First-principles data

PBE0 run on BaSn2Te3 (space group No. 164), under uniaxial strain of -1.2% in the [0001] direction finished: calculated minimum direct energy gap = 1.351 eV